Q: What does vdW-DF-cx give for Pt3Ag7 intermetallic (Pmm2) (remark: doubtful: it includes the strain energy of another functional's geometry)?
A: The formation enthalpy is 0.02 eV per atom.

Q: What does WC give for BiCa8SbTe4Br2 (C222)?
A: The formation enthalpy is -1.53 eV per atom.

Task: estimate the GGA-PBEsol result for Pt12SnPb3 (Im-3m).
Answer: formation enthalpy -0.16 eV per atom

Task: estimate the r²SCAN result for Pd3NiSe8 (C2/m) (remark: doubtful: it includes the strain energy of another functional's geometry).
Answer: formation enthalpy -0.30 eV per atom

Q: What does r2SCAN+rVV10 give for InAlCl6 (C2)?
A: The formation enthalpy is -1.65 eV per atom.

Task: estimate the r2SCAN+D3(BJ) result for the gallium selenide Ga2Se5 (C2/m).
Answer: formation enthalpy -0.46 eV per atom

Q: What does r2SCAN+D3(BJ) give for a 2D form of Sb6SSe3Te5 (Cm) (1 monolayer)?
A: The formation enthalpy is -0.12 eV per atom.

Task: estimate the r²SCAN result for the titanium cobalt iridium arsenide Ti4CoIr3As4 (P-43m).
Answer: formation enthalpy -0.95 eV per atom

Task: estimate the rev-vdW-DF2 result for the tin bismuth telluride SnBiTe3 (P-31m).
Answer: formation enthalpy -0.15 eV per atom

Task: estimate the GGA-PBEsol result for RuRh3 (I4/mmm).
Answer: formation enthalpy 0.02 eV per atom

Task: estimate the LAK result for Zr2Hf4CO2 (C2/m) (remark: doubtful: it includes the strain energy of another functional's geometry).
Answer: formation enthalpy -1.46 eV per atom

Task: estimate the r²SCAN result for In2Ba2AsP (Pmn2_1).
Answer: formation enthalpy -0.98 eV per atom

Task: estimate the HSE result for Zr2Nb2CN3 (R3m) (remark: doubtful: it includes the strain energy of another functional's geometry).
Answer: formation enthalpy -1.33 eV per atom

Task: estimate the r2SCAN+D3(BJ) result for the bismuth sulfide BiS2 (C2/m).
Answer: formation enthalpy -0.43 eV per atom

Task: estimate the SevenNet-l3i5 (machine-learned potential) result for the strontium tin oxide SrSnO3 (Cmcm).
Answer: formation enthalpy -2.17 eV per atom

Task: estimate the PET-OMAD-S (machine-learned potential) result for ScTi4Ir5 (P4/mmm).
Answer: formation enthalpy -0.87 eV per atom

Q: What does BEEF-vdW give for the zirconium titanium tantalum germanide ZrTiTaGe2 (Cmmm)?
A: The formation enthalpy is -0.60 eV per atom.

Task: estimate the r²SCAN result for SrPdIn (Pnma).
Answer: formation enthalpy -0.73 eV per atom

Task: estimate the r²SCAN result for Gd2TaNbO8 (P2).
Answer: formation enthalpy -3.50 eV per atom

Q: What does GGA-PBEsol give for the strontium iridium cobalt boride SrIrCoB2 (I-4m2)?
A: The formation enthalpy is -0.45 eV per atom.

Task: estimate the GGA-PBEsol result for the nickel tin antimonide Ni2SnSb (P-6m2).
Answer: formation enthalpy -0.33 eV per atom

Q: What does SevenNet-0 (machine-learned potential) give for Ti6Ru4CuRh intermetallic (I4/mmm)?
A: The formation enthalpy is -0.67 eV per atom.

Task: estimate the LAK result for the strontium palladium zinc silicide Sr2Pd3ZnSi4 (P-4m2).
Answer: formation enthalpy -0.49 eV per atom

Q: What does HSE give for Cr2Cu2Ba2Te5S (Pm) (remark: doubtful: it includes the strain energy of another functional's geometry)?
A: The formation enthalpy is -0.98 eV per atom.